{"compound": "Sc3Co4P4", "space_group": "Immm", "method": "r²SCAN + spin-orbit coupling", "MAE density [MJ/m³]": 0.17, "magnetic anisotropy energy (MAE) [meV per magnetic atom]": 0.039}
{"compound": "FeNiB", "space_group": "Pnma", "method": "r²SCAN + spin-orbit coupling", "MAE density [MJ/m³]": 0.27, "magnetic anisotropy energy (MAE) [meV per magnetic atom]": 0.046, "magnetocrystalline anisotropy field μ₀H_A [T]": 0.56, "magnetic hardness parameter √(K/(μ₀M_s²))": 0.48, "theoretical (BH)_max [kJ/m³]": 290}
{"compound": "CrFe", "space_group": "Cmme", "method": "r²SCAN + spin-orbit coupling", "MAE density [MJ/m³]": 0.23, "magnetic anisotropy energy (MAE) [meV per magnetic atom]": 0.033}
{"compound": "Co2PdPt9", "space_group": "P4/mmm", "method": "r²SCAN + spin-orbit coupling", "MAE density [MJ/m³]": 0.75, "magnetic anisotropy energy (MAE) [meV per magnetic atom]": 0.41, "magnetocrystalline anisotropy field μ₀H_A [T]": 4.2, "magnetic hardness parameter √(K/(μ₀M_s²))": 2.15, "theoretical (BH)_max [kJ/m³]": 41}